DFT results

Q: What does rev-vdW-DF2 on r²SCAN+rVV10 geometries give for Mn adatom on free-standing O-doped 1H-MoSe<sub>2</sub> monolayer (one upper-face Se replaced by O) (remark: not checked against measurements; assumes that the spin changes freely)?
A: The E<sub>a</sub> for penetration of the sheet from above, from the landing site is 1.52 eV and the energy barrier for penetration through the sheet from below, measured from the landing site is 0.86 eV.

Q: What does r²SCAN+rVV10 on rev-vdW-DF2 geometries give for one Sc atom on suspended single-layer 1H-NbS<sub>2</sub> with two vertically aligned S vacancies, one per face (remark: not checked against measurements; a trap on the path costs more to leave; noisy, as this method makes the sheet falsely magnetic)?
A: The through-plane migration barrier across the sheet from the landing site is 1.75 eV.

Q: What does HSE06+rVV10 on r²SCAN+rVV10 geometries give for single Au atom on a freestanding h-BN sheet, one layer thick, with a divacancy (remark: not checked against measurements; leaving the opening costs more)?
A: The through-plane migration barrier across the sheet from the landing site is 0.10 eV.

Task: estimate the HSE06+rVV10 on r²SCAN+rVV10 geometries result for Li single atom + V_Se(top) + V_Se(bottom), nearest pair, in free-standing 1T-PtSe<sub>2</sub> monolayer (remark: not checked against measurements; may not be converged).
Answer: through-plane migration barrier across the sheet from the landing site 0.95 eV

Q: What does r²SCAN+rVV10 give for lone rhenium adatom on suspended monolayer graphene with a subnanometre pore of one missing C6 ring, its 6 rim atoms replaced by nitrogen (remark: not checked against measurements; the atom falls into the opening, which then holds it; leaving the opening costs more)?
A: The through-plane migration barrier across the sheet from the landing site is 0.00 eV.

Task: estimate the rev-vdW-DF2 on r²SCAN+rVV10 geometries result for one Ta atom on free-standing monolayer 1H-WSe2 with one Se vacancy in the upper face (remark: not checked against measurements; from below, a trap on the path costs more to leave; assumes that the spin changes freely).
Answer: E<sub>a</sub> for penetration of the sheet from above, from the landing site 4.68 eV and energy barrier for penetration through the sheet from below, measured from the landing site 0.01 eV

Q: What does rev-vdW-DF2 on r²SCAN+rVV10 geometries give for single Cr atom on freestanding monolayer h-BN with one B vacancy (remark: not checked against measurements; leaving the opening costs more)?
A: The through-plane migration barrier across the sheet from the landing site is 1.43 eV.

Task: estimate the HSE06+rVV10 on r²SCAN+rVV10 geometries result for a single Ni adatom on freestanding graphene with a four-atom hole (one C and its three neighbours) passivated by one H per rim atom (6 rim atoms) (remark: not checked against measurements; leaving the opening costs more).
Answer: through-plane migration barrier across the sheet from the landing site 0.60 eV

Task: estimate the RPBE on r²SCAN+rVV10 geometries result for Co adatom on free-standing O-doped 1H-MoTe<sub>2</sub> monolayer (one upper-face Te replaced by O) (remark: not checked against measurements).
Answer: E<sub>a</sub> for penetration of the sheet from above, from the landing site 0.72 eV, energy barrier for penetration through the sheet from below, measured from the landing site 0.17 eV and cross-layer diffusion barrier from the global-minimum site 0.96 eV

Task: estimate the rev-vdW-DF2 on r²SCAN+rVV10 geometries result for single Pt atom on freestanding pristine monolayer 1H-MoSe<sub>2</sub> (remark: not checked against measurements; the top is a crossing of two electronic states; assumes that the spin changes freely).
Answer: through-plane migration barrier across the sheet from the landing site 2.38 eV

Q: What does HSE06+rVV10 on r²SCAN+rVV10 geometries give for lone Zn adatom on a suspended 1H-MoS<sub>2</sub> sheet, one layer thick, with a 21.8° tilt boundary of pentagons and heptagons with S-S bonds (remark: not checked against measurements; the saddle is unconfirmed; a trap on the path costs more to leave)?
A: The through-plane migration barrier across the sheet from the landing site is 0.12 eV.

Q: What does RPBE on r²SCAN+rVV10 geometries give for a single Mo adatom on freestanding graphene with a four-atom hole (one C and its three neighbours) passivated by one H per rim atom (6 rim atoms) (remark: not checked against measurements; may not be converged; leaving the opening costs more)?
A: The through-plane migration barrier across the sheet from the landing site is 0.32 eV.

Task: estimate the RPBE on r²SCAN+rVV10 geometries result for one Na adatom on free-standing monolayer 1H-MoS<sub>2</sub> with one Mo replaced by Nb (remark: not checked against measurements).
Answer: through-plane migration barrier across the sheet from the landing site 9.63 eV

Task: estimate the r²SCAN+rVV10 result for lone gallium atom on a free-standing one-layer 1T-ZrS<sub>2</sub> membrane with one missing S atom in the top face (remark: not checked against measurements).
Answer: E<sub>a</sub> for penetration of the sheet from above, from the landing site 2.20 eV and energy barrier for penetration through the sheet from below, measured from the landing site 2.09 eV

Q: What does rev-vdW-DF2 on r²SCAN+rVV10 geometries give for V adatom on free-standing 1H-MoS<sub>2</sub> monolayer with a Mo monovacancy (remark: not checked against measurements; a trap on the path costs more to leave; leaving the opening costs more; this method shows no barrier at that structure)?
A: The through-plane migration barrier across the sheet from the landing site is -0.02 eV.

Task: estimate the RPBE on r²SCAN+rVV10 geometries result for lone tantalum atom on a free-standing one-layer 1T-TiS<sub>2</sub> membrane with one missing S atom in the top face (remark: not checked against measurements; the atom pulls one of the sheet's from its place; a trap on the path costs more to leave; from below, a trap on the path costs more to leave; assumes that the spin changes freely).
Answer: E<sub>a</sub> for penetration of the sheet from above, from the landing site 1.32 eV and energy barrier for penetration through the sheet from below, measured from the landing site 0.98 eV

Q: What does RPBE on r²SCAN+rVV10 geometries give for single-atom Sr on a suspended graphene sheet with a 4N-substituted divacancy rim (remark: not checked against measurements; leaving the opening costs more)?
A: The through-plane migration barrier across the sheet from the landing site is 3.50 eV.

Q: What does HSE06+rVV10 on r²SCAN+rVV10 geometries give for one Na atom on free-standing monolayer 1H-WSe2 with a vacancy of one W and all its six Se neighbours (remark: not checked against measurements; the empty opening is metastable; leaving the opening costs more)?
A: The through-plane migration barrier across the sheet from the landing site is 0.21 eV.

Q: What does rev-vdW-DF2 on r²SCAN+rVV10 geometries give for one Sb adatom on free-standing monolayer h-BN with a four-atom hole (one N and its three neighbours) whose 6 rim atoms each carry one H (remark: not checked against measurements; assumes that the spin changes freely)?
A: The through-plane migration barrier across the sheet from the landing site is 2.21 eV.

Q: What does r²SCAN+rVV10 give for a single O atom on a pristine freestanding 1H-MoS<sub>2</sub> monolayer (remark: r2SCAN+rVV10 missed the one such barrier measured; bonds of the sheet break open)?
A: The through-sheet diffusion barrier measured from the landing position is 3.46 eV, the E<sub>TS</sub> for permeation (relative to the free atom) is 0.08 eV and the energy relative to ½ O2 (at the transition state for passing through) is 2.88 eV.

Q: What does RPBE on r²SCAN+rVV10 geometries give for one Li atom on free-standing monolayer 1H-WSe2 with O in place of one Se of the upper face (remark: not checked against measurements)?
A: The E<sub>a</sub> for penetration of the sheet from above, from the landing site is 3.89 eV and the energy barrier for penetration through the sheet from below, measured from the landing site is 3.42 eV.

Q: What does rev-vdW-DF2 on r²SCAN+rVV10 geometries give for one Pd atom on free-standing pristine monolayer 1H-MoS<sub>2</sub>, at 6% biaxial tension (remark: not checked against measurements; assumes that the spin changes freely)?
A: The through-plane migration barrier across the sheet from the landing site is 2.37 eV.

Q: What does rev-vdW-DF2 on r²SCAN+rVV10 geometries give for Mo adatom on free-standing O-doped 1H-MoSe<sub>2</sub> monolayer (one upper-face Se replaced by O) (remark: not checked against measurements; a trap on the path costs more to leave; from below, a trap on the path costs more to leave; assumes that the spin changes freely; this method shows no barrier at that structure)?
A: The energy barrier for penetration through the sheet from below, measured from the landing site is -0.05 eV.

Task: estimate the HSE06+rVV10 on r²SCAN+rVV10 geometries result for single Li atom on freestanding monolayer h-BN with one N vacancy (remark: not checked against measurements).
Answer: E<sub>a</sub> for penetration of the sheet from above, from the landing site 3.06 eV and energy barrier for penetration through the sheet from below, measured from the landing site 3.06 eV

Q: What does r²SCAN+rVV10 give for one Ir atom on free-standing pristine monolayer 1H-WSe<sub>2</sub>, at 6% biaxial tension (remark: not checked against measurements; a trap on the path costs more to leave)?
A: The through-plane migration barrier across the sheet from the landing site is 0.70 eV.

Q: What does RPBE on r²SCAN+rVV10 geometries give for one Zn atom on free-standing graphene with a divacancy rebuilt as three pentagons and three heptagons (remark: not checked against measurements)?
A: The through-plane migration barrier across the sheet from the landing site is 5.69 eV.

Q: What does RPBE on rev-vdW-DF2 geometries give for one Sr atom on suspended single-layer 1H-TaS<sub>2</sub> with two vertically aligned S vacancies, one per face (remark: not checked against measurements)?
A: The through-plane migration barrier across the sheet from the landing site is 3.99 eV.

Q: What does rev-vdW-DF2 give for single Pb atom on freestanding 1H-TaS<sub>2</sub> monolayer with one S vacancy in the top S layer (remark: not checked against measurements)?
A: The E<sub>a</sub> for penetration of the sheet from above, from the landing site is 5.81 eV and the energy barrier for penetration through the sheet from below, measured from the landing site is 5.31 eV.

Task: estimate the rev-vdW-DF2 on r²SCAN+rVV10 geometries result for one Sn atom on free-standing graphene with a 555-777 divacancy (remark: not checked against measurements).
Answer: through-plane migration barrier across the sheet from the landing site 7.43 eV

Q: What does HSE06+rVV10 on r²SCAN+rVV10 geometries give for one Au atom on free-standing pristine monolayer 1H-MoS<sub>2</sub>, at 6% biaxial tension (remark: not checked against measurements)?
A: The through-plane migration barrier across the sheet from the landing site is 1.04 eV.

Q: What does HSE06+rVV10 on r²SCAN+rVV10 geometries give for one V adatom on free-standing monolayer h-BN with a tetravacancy (one N and its three neighbours removed) with O substituted at all 6 rim sites (remark: not checked against measurements; assumes that the spin changes freely)?
A: The through-plane migration barrier across the sheet from the landing site is 0.04 eV.

Q: What does HSE06+rVV10 on r²SCAN+rVV10 geometries give for one Bi atom on free-standing monolayer 1H-WSe2 with one Se vacancy in the upper face (remark: not checked against measurements)?
A: The E<sub>a</sub> for penetration of the sheet from above, from the landing site is 7.68 eV and the energy barrier for penetration through the sheet from below, measured from the landing site is 4.64 eV.